Simulation summary

HSE06 predicts that the (100) surface plane of Hg$_2$MgSe$_3$ (Imm2) (4.3 Å film) has an electron affinity of 3.72 eV.